Ru_6 cluster adsorbed on a freestanding MoS2 monolayer with a top-side S vacancy concentration of 1/16, lowest-energy geometry found, no chemical reaction with the support
functional: r²SCAN+rVV10
remark: this method missed its lab check; each separated part has a vacancy of its own; rests on an intact structure that is metastable against reacting with the surface
energy to split into adsorbed clusters of 4 and 2 atoms: 1.37 eV

Ta_6 on Si(111) terminated with 1 ML CH3, counted as one CH3 per top Si atom, lowest-energy geometry found, no chemical reaction with the support
functional: HSE06+D3(BJ)//r²SCAN+rVV10
remark: the same calculation in r2SCAN+rVV10 missed its lab check; rests on an intact structure that is metastable against reacting with the surface
energy to split into adsorbed clusters of 4 and 2 atoms: 7.21 eV

a 6-atom Ir cluster on bare α-MoO3(010), lowest form found, unreacted with the surface
functional: r²SCAN+rVV10
remark: this method missed its lab check; rests on an intact structure that is metastable against reacting with the surface
energy to split into adsorbed clusters of 4 and 2 atoms: 1.90 eV

Cu_6 on the α-cristobalite SiO2(101) surface, surface Cl concentration 4.9 nm⁻², lowest-energy geometry found, no chemical reaction with the support
functional: PBEsol
remark: the same calculation in r2SCAN+rVV10 missed its lab check; rests on an intact structure that is metastable against reacting with the surface
energy to split into adsorbed clusters of 4 and 2 atoms: 2.25 eV